{"compound": "rhombohedral La2Sc3(11-20)", "space_group": "R-3m", "system": "t_film = 6.8 Å", "method": "DFT-PBEsol", "theoretical bandgap [eV]": 0.00}
{"compound": "rhombohedral NaSr2TlCl6", "space_group": "R3", "system": "Sc at the Sr position (site 2 of 2), 1/8 substitution", "method": "DFT-PBEsol", "net magnetic moment of the simulation cell (spin only) [Bohr magnetons]": 1, "highest spin moment of any atom [Bohr magnetons]": 0.621}
{"compound": "Sr4GeS5", "space_group": "I4", "system": "neutral Ge vacancy, 40-atom cell, from the pure elements", "method": "PET-OMAD-S (machine-learned potential)", "formation enthalpy [eV]": 1.52}
{"compound": "triclinic In4AlBP4As2", "space_group": "P1", "method": "PET-OMat-S (machine-learned potential)", "longitudinal wave velocity of the polycrystalline aggregate [km s⁻¹]": 4.990, "transverse elastic wave velocity in the polycrystal [km s⁻¹]": 2.813, "Debye temperature Θ_D from the average sound velocity [K]": 326.5}
{"compound": "monoclinic WMo2S6", "space_group": "Cm", "system": "freestanding sheet, layer count 4", "method": "rVV10", "m_h* (harmonic average over directions) [mₑ]": 0.826}
{"compound": "hexagonal La3FeAl3Si2(10-10)", "space_group": "P-62m", "system": "t_film = 6.1 Å", "method": "DFT (r2SCAN)", "mean NN distance [Å]": 2.766, "separation of the film's two opposite outermost atomic planes [Å]": 5.183, "min. internuclear distance [Å]": 2.654}
{"compound": "trigonal IrCo(10-10)", "space_group": "P-3m1", "system": "t_film = 6.9 Å", "method": "HISS", "DOS near E_F (about ±0.2 eV) [states/eV per atom]": 0.394, "spin polarisation near the Fermi level [%]": 4.74, "highest spin moment of any atom [Bohr magnetons]": 2.306}
{"compound": "Ru2Rh2NiAl5", "system": "thin (110)-oriented layer, roughly 8 Å in thickness, outermost Ru sites occupied by Cu", "method": "DFT (LDA)", "DOS near E_F (about ±0.2 eV) [states/eV per atom]": 0.415}